- TlCu<sub>4</sub>S<sub>3</sub> (P4/mmm): r2SCAN relative excess of the density of states just below the Fermi level over that just above 32.8 %, smaller of the densities of states just below and just above the Fermi level 0.34 per eV per atom
- Hg<sub>3</sub>ZnS<sub>4</sub> (P-43m): r2SCAN+rVV10 ρ 6.92 g/cm3, E<sub>hull</sub> (compound itself excluded from the hull) 42 meV/atom, cohesive energy 2.41 eV/atom